First-principles data

crystal	symmetry	method	remark	result
InSbSe3	Cmc21	r²SCAN and r²SCAN+rVV10	signs depend on the cell's orientation	r33^el -2.39 pm/V; r51^el 2.06 pm/V; r13^el 1.83 pm/V; r23^el -0.46 pm/V; r42^el -0.35 pm/V
BaSrCu2S2F2	P4mm	r²SCAN	signs depend on the cell's orientation	r13^el 0.70 pm/V; r33^el 0.03 pm/V; r51^el 0.96 pm/V
Ag3NbSe4	P-43m	r²SCAN and r²SCAN+rVV10	signs depend on the cell's orientation	r41^el 0.52 pm/V
Cu2GaAlTe4	I-4	r²SCAN and r²SCAN+rVV10	signs depend on the cell's orientation	r41^el -4.18 pm/V; r63^el -4.17 pm/V; r51^el 0.06 pm/V; r13^el 0.06 pm/V